Simulation summary

SnHfO4 (Cmmm)
functional: PET-OMat-S+D3(BJ) (machine-learned potential)
atomic volume: 12.5 A^3/atom